Calculated properties

Calculations on the H2O/Cu(111) adsorption system with r2SCAN+rVV10//rev-vdW-DF2 (remark: the same calculation in rev-vdW-DF2 missed its lab check) yield an Ead (negative = bound) of -0.44 eV.

Calculations on CoCp2 adsorbed on bare Rh(111) (coverage 1.01 per nm², intact) with rev-vdW-DF2 (remark: the same calculation in r2SCAN+rVV10 missed its lab check; the clean slab may have lower forms) yield an energy of adsorption, negative when adsorption is favorable of -1.84 eV.